formula & space group & case & theory & remark & result & lab value \\
\hline
Hf$_{2}$N$_{3}$Zr$_{2}$ & R3m, #160 & niobium on the hafnium site (Nb$_\text{Hf}$) (6-fold site), 1 in 8 & PET-OMAD-S (machine-learned potential) & - & substitutional energy 1.32 eV & - \\
ordered In$_{0.5}$Ga$_{0.5}$S & R3m, #160 & sheet, 2 layers & LDA & doubtful & valence band maximum below the vacuum level 6.40 eV & - \\
Al$_{3}$GaO$_{12}$Zn$_{6}$ & Cm, #8 & - & PBE & - & lattice constant a 28.05 Å; lattice parameter b 3.164 Å; c lattice constant 5.480 Å; theoretical density 5.029 g cm⁻³; average nearest-neighbor distance ⟨d$_{NN}$⟩ 1.949 Å; ∠(a, c) of the conventional cell 93.73 degrees & - \\
CdSb2 & Pna21 & (100) surface, 11.3 Å film & PBE & - & theoretical direct band gap 0.795 eV & - \\
W2C & Pbcn & (001) surface, 10.4 Å film & PBEsol & - & DOS near E$_{F}$ (about ±0.2 eV) 0.641 states/eV per atom & - \\
HfN(10-10) surface & P6$_{3}$/mmc, #194 & 10.8 Å film & r2SCAN & - & work function Φ 3.99 eV & HfN (Fm-3m): work function 3.7 eV \\
As$_{2}$CaZn$_{2}$(11-20) surface & P-3m1, #164 & 8.4 Å film & HSE06@PBE & - & theoretical energy gap 1.54 eV & - \\
SSeW & C2/m, #12 & sheet, 1 layer & PBE+D3(BJ) & - & electron affinity 3.52 eV & - \\